Calculated properties

According to PBEsol on rescaled r2SCAN geometries, the bound Ar–vacancy pair, with the vacancy on the C site, in C1 Ta1 in Fm-3m (Ar next to 6 Ta and 12 C, including the vacancy's formation, Ar taken from Ar gas, removed C referred to the pure element) (remark: not checked against measurements) has a solution energy without ZPE correction of 9.47 eV and a solution energy E$_{sol}$ with r²SCAN ZPE of 9.51 eV. At the optB86b-vdW on r2SCAN geometries level, substitutional Na on the Al site in Al1 Ir1 in Pm-3m (remark: not checked against measurements; may not be converged with the cell's size) shows a heat of solution of sodium (references: bulk Na and bulk Al) of 1.82 eV. According to PBEsol on r2SCAN geometries, Au at an interstitial site in N6 Ta5 in P6$_3$/mcm (remark: not checked against measurements) has a heat of solution of Au from bulk gold of 6.05 eV. At the PBEsol on rescaled r2SCAN geometries level, the bound B–vacancy pair, with the vacancy on the C site, in C1 Ta2 in P-3m1 (B next to 6 Ta, including the vacancy's formation, B taken from B2H6 with release of H2, removed C referred to the pure element) (remark: not checked against measurements) shows a solution energy without ZPE correction of 0.77 eV and a solution energy E$_{sol}$ with r²SCAN ZPE of 0.47 eV.